DFT results

Compound  Symmetry  Case  Theory  Remark  Result  experiment
CdIn$_{2}$GeBi$_{4}$  I$\bar{4}$2m, no. 121  -  DFT-PBEsol  -  mean density of states in a window of roughly ±0.2 eV centred on E$_{F}$ 0.112 states/eV per atom  -
ScFeC2  Amm2  +0.8% biaxial strain in the (001) plane  DFT-r2SCAN  -  mean density of states in a window of roughly ±0.2 eV centred on E$_{F}$ 0.474 states/eV per atom; Fermi-surface average of v$_{F}$ 2.641 10⁵ m/s; spin polarization near the Fermi level -51.02 %; highest spin magnetic moment among all atomic sites 1.706 Bohr magnetons  -
ZrGaNi$_{6}$  P4/mmm, no. 123  -  DFT-PBEsol  -  mean density of states in a window of roughly ±0.2 eV centred on E$_{F}$ 0.810 states/eV per atom; G$_{VRH}$ 78.41 GPa; Young's modulus (Voigt–Reuss–Hill average) 207.8 GPa; elastic constant C$_{11}$ 323.2 GPa; elastic constant C$_{12}$ 100.1 GPa; elastic constant C$_{13}$ 166.3 GPa  -
Ta$_{3}$WB$_{3}$  R3m, no. 160  under uniaxial strain of +0.75% in the [0001] direction  MS1  -  mean density of states in a window of roughly ±0.2 eV centred on E$_{F}$ 0.417 states/eV per atom  -
NbAu$_{7}$  Fm$\bar{3}$m, no. 225  -  HISS  doubtful: a missing or small moment may come from starting with too little spin, or none  mean density of states in a window of roughly ±0.2 eV centred on E$_{F}$ 0.770 states/eV per atom  -
Hf$_{6}$ZrTiO$_{2}$  P4/mmm, no. 123  -  DFT-r2SCAN  -  mean density of states in a window of roughly ±0.2 eV centred on E$_{F}$ 0.692 states/eV per atom  -
PdCrS4  P2/m  -  HLE17  -  mean density of states in a window of roughly ±0.2 eV centred on E$_{F}$ 0.416 states/eV per atom; spin polarization near the Fermi level 42.32 %; highest spin magnetic moment among all atomic sites 3.194 Bohr magnetons  -
AuCu3-type YTl$_{3}$  Pm$\bar{3}$m, no. 221  -  DFT-PBEsol  doubtful  mean density of states in a window of roughly ±0.2 eV centred on E$_{F}$ 0.476 states/eV per atom  -
NbRu2Ni  P4/mmm  -3.6% biaxial strain in the (100) plane  OFR2  -  mean density of states in a window of roughly ±0.2 eV centred on E$_{F}$ 0.839 states/eV per atom; Fermi-surface average of v$_{F}$ 4.203 10⁵ m/s  -
Cd$_{3}$MnS$_{2}$Se$_{2}$  R$\bar{3}$m, no. 166  -  DFT-PBEsol  doubtful  mean density of states in a window of roughly ±0.2 eV centred on E$_{F}$ 0.202 states/eV per atom  -
Hf3TiN2  Amm2  +1% biaxial strain in the (001) plane, other dimensions held  DFT-HSE06  -  mean density of states in a window of roughly ±0.2 eV centred on E$_{F}$ 0.316 states/eV per atom  -
B2 MnPd  Pm$\bar{3}$m, no. 221  (111) biaxial strain, ε = -3%  r2SCAN+SOC  not the ground state  mean density of states in a window of roughly ±0.2 eV centred on E$_{F}$ 0.491 states/eV per atom; highest spin magnetic moment among all atomic sites 4.065 Bohr magnetons; largest magnitude of the atomic orbital moment μ$_{L}$ 0.025 Bohr magnetons  unstrained MnPd (CuAuI type, P4/mmm): ordered moment 4.4 μB (for Mn, 298 K, neutron diffraction)
LaPd$_{4}$Al  Cmmm, no. 65  -  DFT-r2SCAN  -  mean density of states in a window of roughly ±0.2 eV centred on E$_{F}$ 0.301 states/eV per atom; G$_{VRH}$ 45.01 GPa; Young's modulus (Voigt–Reuss–Hill average) 121.3 GPa; Hill-averaged Poisson ratio 0.347; longitudinal sound velocity v$_{l}$ (polycrystalline) 4.625 km s⁻¹; v$_{t}$ (polycrystal) 2.237 km s⁻¹  -
Hf5Fe  C2/m  +0.5% uniaxial strain along [001]  DFT-PBEsol  -  mean density of states in a window of roughly ±0.2 eV centred on E$_{F}$ 1.073 states/eV per atom; E(ε) − E(0) 0.133 meV/atom; σ (uniaxial, tension positive) 0.522 GPa  -
MnPt7  I4/mmm  +1.5% uniaxial strain along [110], other dimensions held  N12  -  mean density of states in a window of roughly ±0.2 eV centred on E$_{F}$ 1.172 states/eV per atom; spin polarization near the Fermi level 20.40 %; highest spin magnetic moment among all atomic sites 3.598 Bohr magnetons  -
MnHg3Se4  P-43m  -  r2SCAN+rVV10  -  mean density of states in a window of roughly ±0.2 eV centred on E$_{F}$ 0.034 states/eV per atom; spin polarization near the Fermi level 86.52 %; highest spin magnetic moment among all atomic sites 4.359 Bohr magnetons  -
Sc3AlO  Pm-3m  -  DFT-r2SCAN  -  mean density of states in a window of roughly ±0.2 eV centred on E$_{F}$ 0.662 states/eV per atom  -
Hf3Rh2AuAl3  P-62m  -  DFT-r2SCAN  -  mean density of states in a window of roughly ±0.2 eV centred on E$_{F}$ 0.271 states/eV per atom  -
Lu2TeS  R-3m  -  PBEsol+U  -  mean density of states in a window of roughly ±0.2 eV centred on E$_{F}$ 0.348 states/eV per atom; Fermi-surface average of v$_{F}$ 3.957 10⁵ m/s  -
Co2MnGa  P4/mmm  started as P4/mmm (form 1)  DFT (LDA)  -  mean density of states in a window of roughly ±0.2 eV centred on E$_{F}$ 0.689 states/eV per atom; Fermi-surface average of v$_{F}$ 2.353 10⁵ m/s; spin polarization near the Fermi level 80.68 %; highest spin magnetic moment among all atomic sites 2.433 Bohr magnetons  Co2MnGa (L21, Fm-3m): ordered moment 3 μB (for Mn)
Fe$_{2}$Mn$_{3}$Pd$_{4}$  C2/m, no. 12  -  DFT-HSE06  not the ground state  mean density of states in a window of roughly ±0.2 eV centred on E$_{F}$ 0.381 states/eV per atom; spin polarization near the Fermi level -37.51 %; highest spin magnetic moment among all atomic sites 4.254 Bohr magnetons  -
B20 MnSi  -  (110) biaxial strain, ε = +0.5%  DFT-r2SCAN  -  mean density of states in a window of roughly ±0.2 eV centred on E$_{F}$ 0.370 states/eV per atom; spin polarization near the Fermi level -7.81 %; highest spin magnetic moment among all atomic sites 2.206 Bohr magnetons  unstrained MnSi (B20, P213): ordered moment 0.4 μB (for Mn, approximate, helical ordered state)
BaMgCu  P4/nmm, no. 129  -  DFT (LDA)  -  mean density of states in a window of roughly ±0.2 eV centred on E$_{F}$ 0.733 states/eV per atom  -
MnPt$_{3}$Ni$_{4}$  P4/mmm, no. 123  (001) biaxial strain, ε = +0.5%  HSE12s  not the ground state  mean density of states in a window of roughly ±0.2 eV centred on E$_{F}$ 0.297 states/eV per atom; spin polarization near the Fermi level -33.75 %; highest spin magnetic moment among all atomic sites 4.069 Bohr magnetons  -
PdPtB  P2/m, no. 10  (001) biaxial strain, ε = +2.25%  DFT-HSE06  -  mean density of states in a window of roughly ±0.2 eV centred on E$_{F}$ 0.224 states/eV per atom; E(ε) − E(0) 6.964 meV/atom; mean in-plane normal stress in the tension-positive convention 3.744 GPa  -
ZrTiIr6  Fm-3m  -1.6% uniaxial strain along [001]  TM  -  mean density of states in a window of roughly ±0.2 eV centred on E$_{F}$ 0.704 states/eV per atom; E(ε) − E(0) 3.629 meV/atom; σ (uniaxial, tension positive) -4.904 GPa  -
Mg$_{3}$RuPd$_{2}$InPb$_{2}$  Amm2, no. 38  -  AM05  -  mean density of states in a window of roughly ±0.2 eV centred on E$_{F}$ 0.462 states/eV per atom  -
Co2Se3  P21/m  +1% uniaxial strain along [001], other dimensions held  AM05  -  mean density of states in a window of roughly ±0.2 eV centred on E$_{F}$ 0.756 states/eV per atom  -
CuZnGa$_{2}$  Cmcm, no. 63  (010) biaxial strain, ε = -2%  optB88-vdW  -  mean density of states in a window of roughly ±0.2 eV centred on E$_{F}$ 0.251 states/eV per atom  -
MgCuPI  Pmm2, no. 25  -  DFT (LDA)  -  mean density of states in a window of roughly ±0.2 eV centred on E$_{F}$ 0.503 states/eV per atom; Fermi-surface average of v$_{F}$ 3.243 10⁵ m/s  -
VTaMoIr  F$\bar{4}$3m, no. 216  -  DFT-r2SCAN  -  mean density of states in a window of roughly ±0.2 eV centred on E$_{F}$ 0.855 states/eV per atom; Fermi-surface average of v$_{F}$ 3.210 10⁵ m/s; G$_{VRH}$ 116.2 GPa; Young's modulus (Voigt–Reuss–Hill average) 304.2 GPa; elastic constant C$_{11}$ 440.8 GPa; elastic constant C$_{12}$ 179.4 GPa  -
FePt$_{3}$  I4/mmm, no. 139  -  DFT-HSE06  -  mean density of states in a window of roughly ±0.2 eV centred on E$_{F}$ 0.575 states/eV per atom; spin polarization near the Fermi level -36.00 %; highest spin magnetic moment among all atomic sites 3.733 Bohr magnetons  FePt3 (Cu3Au type, Pm-3m): ordered moment 3.3 μB (for Fe, atomically ordered, neutron diffraction)